First-principles data

When the band of the Sn-O stretch of OH bonded to Hf and Sn (one mode per cell) at the reacting site after the step Sn-O-H* + HfCl4 → Sn-O-HfCl3* + HCl (earlier: SnCl4 binds at O-H and loses Cl as HCl, then H2O replaces the grafted group's Cl with OH, releasing HCl (three times)) on α-cristobalite SiO2(101) with a single-silanol density of 4.9 nm⁻² (in-plane cell area of 1.6 nm²) is calculated with r2SCAN+rVV10 (remark: not checked against measurements; the product may have lower forms; less sure, as it couples to atoms that were held), the infrared intensity (per cell, field normal to the surface) is 1.2 km/mol.